Computed values

| Crystal | Space group | experiment | Method | Net moment [μB/atom] |
|---|---|---|---|---|
| C2Fe2O7 | P-1 | - | GGA-PBE | 0.00 |
| Mn3TiV | P4/nmm | - | r²SCAN | 0.00 |
| Cl3I3Nb2Te2 | P-1 | - | r²SCAN+D4 | 0.00 |
| Ge3O8Si | Cmmm | - | r²SCAN | 0.00 |
| Mg3SbAs | P63mc | - | HSE06+D3 | 0.00 |
| K2O3Rb2 | Cmmm | - | r²SCAN+rVV10 | 0.00 |
| Ba2NbTe4 | P21/m | - | r²SCAN+rVV10 | 0.14 |
| Bi3Ni | Pnma | - | r²SCAN+rVV10 | 0.00 |
| Li2Ni2TiO5 | Cm | - | r²SCAN+U | 0.00 |
| Ir3PdTa4 | P4/mmm | - | r²SCAN | 0.00 |
| Fe2MoO4 | Pma2 | Fe2MoO4 (inverse spinel, Fd-3m): saturation moment per atom = 0.0257 μB (0 K) | r²SCAN | 0.02 |
| Ba2NaO5V | I4cm | - | r²SCAN | 0.00 |
| Li4SiO4 | P-421c | - | r²SCAN | 0.00 |
| PdPb7Bi2 | I4/m | - | r²SCAN | 0.00 |
| NaNiS2 | R3m | - | r²SCAN | 0.25 |
| rhombohedral perovskite Br3GeRb | - | - | GGA-PBE | 0.00 |
| B2Co3Zr | P6/mmm | - | r²SCAN | 0.00 |
| F3KV | C2221 | - | r²SCAN+rVV10 | 0.00 |
| TiTe2 | R-3m | - | r²SCAN+rVV10 | 0.00 |
| CuFe3Na2O8 | P2 | - | r²SCAN | 0.00 |
| Bi2La6Os | P-62m | - | r²SCAN+rVV10 | 0.44 |
| AgLi2P2Y | P3m1 | - | r²SCAN+rVV10 | 0.00 |
| O5Sc2Tc | Cmcm | - | r²SCAN | 0.00 |
| Ba3Fe2MnO9 | P63mc | - | HSE | 0.33 |